Computed values

| compound | space group | theory | E_form [eV per atom] |
|---|---|---|---|
| orthorhombic Ni2Bi3O7 | #36 | PBE+U | -1.39 |